Simulation summary

PBEsol gives the neutral Ag vacancy (site 3 of 4) in Ag₃Al (#123) (32-atom host supercell) an average DOS within approximately ±0.4 eV of the Fermi level of 0.278 states/eV per atom.
r²SCAN predicts that B on the Ga site in ordered In₀.₇₅Ga₀.₂₅P (#115) (1 out of 4) has a lattice parameter a of 4.046 angstrom, a c-axis length of 11.55 angstrom, an average of the 4 shortest interatomic distances from the doping site of 2.099 angstrom and a ΔV/V (per-atom volumes) of -2.807 %.
PBEsol gives Fe₂In₃GaSe₈ (#5) an In–neighbour distance averaged over the 4 closest atoms of 2.610 angstrom and a Ga–neighbour distance averaged over the 4 closest atoms of 2.448 angstrom.
HSE06 predicts that a neutral Cu vacancy in Pd5CuSn2 (Pbam) (32-atom cell) has an average DOS within approximately ±0.4 eV of the Fermi level of 0.271 states/eV per atom.
HSE06 gives the neutral Si vacancy (next to 5 Si, 4 Ti and 1 W) in Ti₃WSi₈ (#21) (24 atoms per supercell, pure elements as reference) (remark: doubtful: it includes the strain energy of another functional's geometry) a defect formation energy of 2.1 eV.
r²SCAN gives Sc₃Ru₂Cu (#123) a V/N of 17 A^3/atom.
rev-vdW-DF2 predicts that Ag on the Pb site in alpha-PbO (#129) (12.5% Ag doping) has a computed largest Eg near the Fermi energy of 0.698 eV and a computed HOMO-LUMO gap of 0.135 eV. As measured, undoped PbO (tetragonal, P4/nmm) has a band gap of 1.9 eV (indirect).
vdW-DF3-opt2 predicts that the neutral Te vacancy in WSeTe (#59) (24-atom host supercell) has a computed largest Eg near the Fermi energy of 0.433 eV and a computed HOMO-LUMO gap of 0.433 eV.
r2SCAN+rVV10 gives the Co₈Sn(1 0 1) surface (#139) (film thickness 9.7 Å) an average DOS within approximately ±0.2 eV of the Fermi level of 0.609 states/eV per atom, a spin polarization near the Fermi level of -49.14 % and a maximum spin magnetic moment on a single atom of 2.044 μ_B.
PBEsol gives the neutral Pt vacancy (site 3 of 4) in V₂Pt₉Ag (#123) (24 atoms per supercell, pure elements as reference) a defect formation energy of 1.9 eV.
HSE06 gives Cl substituting for S in Zr2S (P-3m1) (1 in 9) (remark: doubtful) an energy of substitution of 2.1 eV.
BEEF-vdW predicts that the monoclinic Ba₂BiSbO₆(0 1 0) surface (film thickness 6.0 Å) has an IP of 5.3 eV.